Simulation summary

Calculations on Nb1 Sn1 [P213] with HSE06 hybrid DFT yield a V/N of 19.9 Å³ per atom.